Computed values

Cu4AgZr in F-43m / r²SCAN / average DOS within approximately ±0.2 eV of the Fermi level 0.525 states/eV per atom / direction-averaged ωp 4.190 eV / direction-averaged ρλ 11.28 10⁻¹⁶ Ω m²
W2TaHfSi2 in Fmm2 / GGA-PBEsol / average DOS within approximately ±0.2 eV of the Fermi level 0.721 states/eV per atom
TiNb2V in F-43m / GGA-PBEsol / average DOS within approximately ±0.2 eV of the Fermi level 1.889 states/eV per atom / average electron speed at the Fermi level 3.563 10⁵ m/s / direction-averaged ωp 7.053 eV / direction-averaged ρλ 4.074 10⁻¹⁶ Ω m²
Sc2Ge in P4/nmm, on the lattice of Ti2Ge / r2SCAN+rVV10 / average DOS within approximately ±0.2 eV of the Fermi level 0.536 states/eV per atom
In3MgBa in I4mm / r2SCAN+rVV10 / average DOS within approximately ±0.2 eV of the Fermi level 0.310 states/eV per atom
Cu3AsTe4 in I-42m, +1% uniaxial strain along [100] / GGA-PBEsol / average DOS within approximately ±0.2 eV of the Fermi level 0.383 states/eV per atom / strain energy 0.334 meV per atom / stress along the uniaxial loading direction (positive for tension) 0.404 GPa
Ta4N3 in I4/mmm, +1.6% uniaxial strain along [001] / GGA-PBEsol / average DOS within approximately ±0.2 eV of the Fermi level 0.329 states/eV per atom / strain energy 5.471 meV per atom / stress along the uniaxial loading direction (positive for tension) 9.170 GPa
tungsten monoboride in Cmcm, on the lattice of CrB / r²SCAN / average DOS within approximately ±0.2 eV of the Fermi level 0.280 states/eV per atom / average electron speed at the Fermi level 8.878 10⁵ m/s
Mo3Ta in Immm, +1.5% shear strain between [010] and [001] / HSE / average DOS within approximately ±0.2 eV of the Fermi level 0.368 states/eV per atom / average electron speed at the Fermi level 8.563 10⁵ m/s / strain energy 1.829 meV per atom / shear stress 2.452 GPa
Al2AuBaGe in I4mm / r²SCAN / average DOS within approximately ±0.2 eV of the Fermi level 0.276 states/eV per atom / direction-averaged ωp 3.857 eV / intraband plasma frequency ωp (E ∥ ab) 4.509 eV / ωp ∥ c 1.994 eV / direction-averaged ρλ 23.45 10⁻¹⁶ Ω m² / bulk resistivity × MFP, basal plane 17.41 10⁻¹⁶ Ω m²
ZnRu2Sc3 in P4/mmm / GGA-PBEsol / average DOS within approximately ±0.2 eV of the Fermi level 0.630 states/eV per atom / Voigt–Reuss–Hill shear modulus 50.55 GPa / Young's modulus E in the Hill approximation 132.8 GPa / elastic constant C11 206.2 GPa / elastic constant C12 90.67 GPa / elastic constant C13 83.88 GPa
In3Au2Sb in P-4m2 / GGA-PBEsol / average DOS within approximately ±0.2 eV of the Fermi level 0.400 states/eV per atom / direction-averaged ωp 5.710 eV / intraband plasma frequency ωp (E ∥ ab) 5.914 eV / ωp ∥ c 5.276 eV / direction-averaged ρλ 13.55 10⁻¹⁶ Ω m² / bulk resistivity × MFP, basal plane 12.58 10⁻¹⁶ Ω m²
SnCuBa in Imm2 / GGA-PBEsol / average DOS within approximately ±0.2 eV of the Fermi level 0.372 states/eV per atom / Voigt–Reuss–Hill shear modulus 24.57 GPa / Young's modulus E in the Hill approximation 61.72 GPa / direction-averaged ωp 2.200 eV / direction-averaged ρλ 43.42 10⁻¹⁶ Ω m² / Hill-averaged Poisson ratio 0.256
FeCeGe3 in I4mm / r2SCAN+rVV10 (remark: doubtful: the average over energy may be far from the value at the Fermi level itself, and can even change the other way) / average DOS within approximately ±0.2 eV of the Fermi level 0.858 states/eV per atom
C40 vanadium disilicide, +2.4% uniaxial strain along [11-20] / DFT-LDA / average DOS within approximately ±0.2 eV of the Fermi level 0.572 states/eV per atom / strain energy 7.892 meV per atom / stress along the uniaxial loading direction (positive for tension) 8.493 GPa
copper indium ditelluride in R3m / DFT-LDA / average DOS within approximately ±0.2 eV of the Fermi level 0.152 states/eV per atom / average electron speed at the Fermi level 3.885 10⁵ m/s
GeSbTe3 in R3m, -0.8% uniaxial strain along [1-100] / DFT-LDA / average DOS within approximately ±0.2 eV of the Fermi level 0.533 states/eV per atom / strain energy 0.199 meV per atom / stress along the uniaxial loading direction (positive for tension) -0.311 GPa
Hf2RhPt3 in P4mm, on the lattice of Hf2RhAu3 / DFT-LDA / average DOS within approximately ±0.2 eV of the Fermi level 1.013 states/eV per atom
Ru4Mo3Ti in P-6m2 / OFR2 / average DOS within approximately ±0.2 eV of the Fermi level 1.107 states/eV per atom
CuSnAsSb in R3m / HSE / average DOS within approximately ±0.2 eV of the Fermi level 0.376 states/eV per atom / average electron speed at the Fermi level 6.257 10⁵ m/s
Sn7Si in R3m / AM05 / average DOS within approximately ±0.2 eV of the Fermi level 0.075 states/eV per atom
CuMn2Y in R3m, on the lattice of YMn2Zn / BEEF-vdW / average DOS within approximately ±0.2 eV of the Fermi level 0.627 states/eV per atom / average electron speed at the Fermi level 1.670 10⁵ m/s / maximum local spin moment 0.000 μB
Sc3Cu2 in I4/mmm, at 4 GPa / SOGGA11 / average DOS within approximately ±0.2 eV of the Fermi level 1.198 states/eV per atom
Cd2RuZr3 in P4/mmm / HSE / average DOS within approximately ±0.2 eV of the Fermi level 0.469 states/eV per atom
Ga2V4CN in P-3m1 / r²SCAN (remark: doubtful: the average over energy may be far from the value at the Fermi level itself, and can even change the other way) / average DOS within approximately ±0.2 eV of the Fermi level 0.600 states/eV per atom
TaTi2Mg in Cmmm, on the lattice of MgSc2Ta / HSE / average DOS within approximately ±0.2 eV of the Fermi level 0.484 states/eV per atom / average electron speed at the Fermi level 3.508 10⁵ m/s
Cr6S in P-31m / DFT-LDA / average DOS within approximately ±0.2 eV of the Fermi level 0.906 states/eV per atom
Cu5Ge in C2/m / r2SCAN+SOC / average DOS within approximately ±0.2 eV of the Fermi level 0.294 states/eV per atom
La4PAsSb2 in P2/m, +0.5% uniaxial strain along [001] / TM / average DOS within approximately ±0.2 eV of the Fermi level 0.125 states/eV per atom
SnAg3 in Pmm2 / SCAN (remark: doubtful: the k-mesh, or the interpolation on it, may be too coarse) / average DOS within approximately ±0.2 eV of the Fermi level 0.269 states/eV per atom
Pb4C3Ge in I-42m / BEEF-vdW / average DOS within approximately ±0.2 eV of the Fermi level 0.138 states/eV per atom
HgPd2Pt2 in Immm / HSE12 / average DOS within approximately ±0.2 eV of the Fermi level 0.457 states/eV per atom